DFT results

r2SCAN ΔSCF on r2SCAN+rVV10 geometries run on non-crystalline SiO2 carrying 4.1 OH per nm² of surface, C atom (in C5H15N2Si; bonded to 3 H and N; one of 4 alike) of the adsorbed product of the step O-H* + SiMe2(NMe2)2 → O-SiMe(NMe2)2* + CH4, adsorbate coverage of 0.69 per nm² (remark: not checked against measurements; one small patch, and a learned potential made the glass; the surface is metastable, as it has a lower form; the product may have lower forms) finished: ΔBE(C 1s) relative to C bonded to 3 H and 1 N in Me2Si(NMe2)2(g) = -0.09 eV
r2SCAN ΔSCF run on α-aluminum(III) oxide, hafnium on the aluminum site adjacent to carbon on the oxygen site, charge -1, atom: C with 3 Al at 1.85 to 1.94 Å and 1 Hf at 1.97 Å, part of the defect (remark: such values missed their lab check; less sure, as charge may have moved towards the hole) finished: C 1s core-level binding energy shift relative to substitutional C on the Al site in charge state +1 = -13.04 eV, C 1s XPS shift due to final-state effects (referenced to carbon substituting for aluminum in the +1 charge state) = -0.84 eV
HSE06 ΔSCF run on SiO2 on 4H-SiC(11-20), C atom (bonded to 3 Si at 1.77 to 1.78 Å; 2.1 Å from the defect's centre; 6.7 Å into the 4H-SiC from the other interface) at a Si vacancy (charge -3; spin moment 1 μB; 6.8 Å into the 4H-SiC from the interface) in a stack (remark: atoms' shifts narrowly missed their lab check; one small model of the interface; the mean of any spin-split line) finished: C 1s CLS vs. the same atom with the defect absent = -3.12 eV
r2SCAN ΔSCF on r2SCAN+rVV10 geometries run on bare Mo(110) surface, C atom (in C4H11NSi; bonded to 2 H, N and C, and to Mo of the surface) of reacted SiH3(NEt2) (split into C4H11NSi (on Mo) and 2 × H (on Mo)), adsorbate coverage of 0.89 per nm² (remark: not checked against measurements; other products may be lower) finished: core-level C 1s binding-energy shift (relative to C bonded to 2 H, N and C in gaseous SiH3(NEt2), after adding the adsorbate-free surface's work function) = -0.70 eV, initial-state part of the C 1s shift (relative to C bonded to 2 H, N and C in gaseous SiH3(NEt2), after adding the adsorbate-free surface's work function) = 2.02 eV, final-state (screening) part of the C 1s shift (relative to C bonded to 2 H, N and C in gaseous SiH3(NEt2), after adding the adsorbate-free surface's work function) = -2.72 eV